DFT results

formula  space group  theory  mean Bader atomic volume of barium [Å³]  mean Bader atomic volume of magnesium [Å³]  mean Bader atomic volume of antimony [Å³]  mean Bader atomic volume of oxygen [Å³]
Ba₄MgSb₃O₁₂  Im3̄m, no. 229  r²SCAN  21.7  5.0  9.7  13.4